amorphous GaZnO_x (Ga/Zn = 5/1), Ga atom (bonded to 4 O at 1.81 to 1.87 Å) (the 3rd highest in coupling of 3 such), pristine structure from quench run 5 / LAK on r²SCAN geometries (remark: such values missed their lab check; a learned potential made the glass) / C_Q(⁷¹Ga) -15.5 MHz
amorphous In-Ga oxide (In:Ga = 1:5), Ga atom (bonded to 5 O; 3.42 Å from the defect) at an O vacancy with two H 3.9 and 4.1 Å away (charge 0; as two H on metals; the missing O was bonded to 3 Ga; the metals nearest to the vacant site are Ga at 2.1 Å, Ga at 2.1 Å, Ga at 2.8 Å, Ga at 2.9 Å and Ga at 2.9 Å) / HSE06 on r²SCAN geometries (remark: such values missed their lab check; a learned potential made the glass; includes a lasting rearrangement of the glass) / C_Q(⁷¹Ga) -13.8 MHz